the PtNiCu₃ (110) surface in Imm2, #44 (film thickness 8.4 Å) was studied in PBEsol, where its surface energy equals 1.73 J m-2.
the LaTiO₃ (001) surface in C2/m, #12 (film thickness 5.8 Å) was studied in PBEsol, where its surface energy equals 1.43 J m-2.
The (101) surface of RhIn2 in I4/mcm (8.6 Å film) was studied in r2SCAN (remark: doubtful: it includes the strain energy of another functional's geometry), where its surface energy equals 0.85 J m-2.
the Mg₂Rh₆C (111) surface in Fm3̄m, #225 (film thickness 13.6 Å) was studied in r²SCAN+D3(BJ), where its surface energy equals 2.42 J m-2.
Within PBEsol, the Ba₂TlPCl₂ (112̄0) surface in P6̄m2, #187 (film thickness 4.4 Å) is found to have a surface energy of 0.35 J m-2.
Within WC, the CdF₂ (110) surface in P4₂/mnm, #136 (film thickness 7.2 Å) (remark: doubtful: it includes the strain energy of another functional's geometry) is found to have a surface energy of 0.38 J m-2.
the RhAl₈ (101) surface in I4/mmm, #139 (film thickness 10.7 Å) was studied in rev-vdW-DF2 (remark: doubtful: it includes the strain energy of another functional's geometry), where its surface energy equals 1.14 J m-2.
Within r2SCAN, the AlSiO₃ (101̄0) surface in P3̄1m, #162 (film thickness 4.1 Å) is found to have a surface energy of 1.59 J m-2.
Within BEEF-vdW, the (100) surface of Cd4ZnS5 in Imm2 (8.1 Å film) (remark: doubtful: it includes the strain energy of another functional's geometry) is found to have a surface energy of 0.41 J m-2.
The (010) surface of SrSbS2I in P21/m (10.5 Å film) was studied in HISS (remark: doubtful: it includes the strain energy of another functional's geometry), where its surface energy equals 0.16 J m-2.
the B₃N₂P (100) surface in I4̄m2, #119 (film thickness 5.5 Å) was studied in PBEsol+D3(BJ) (remark: doubtful: it includes the strain energy of another functional's geometry), where its surface energy equals 1.91 J m-2.
Within r²SCAN+D3(BJ), the (110) surface of K2RuBr6 in C2/m (11.7 Å film) is found to have a surface energy of 0.16 J m-2.
Within optB86b-vdW, the Ta₅Ru (100) surface in C2/m, #12 (film thickness 9.7 Å) (remark: doubtful: it includes the strain energy of another functional's geometry) is found to have a surface energy of 3.45 J m-2.
the BaZnBiSb (100) surface in I4/mmm, #139 (film thickness 11.3 Å) was studied in PET-OMAD-S (machine-learned potential), where its surface energy equals 0.54 J m-2.
Within HSE06, the MgSc₂Hf (110) surface in P4/mmm, #123 (film thickness 9.0 Å) (remark: doubtful: it includes the strain energy of another functional's geometry) is found to have a surface energy of 1.26 J m-2.
Within PBEsol, the InBP₂ (112̄0) surface in P3m1, #156 (film thickness 3.6 Å) is found to have a surface energy of 0.16 J m-2.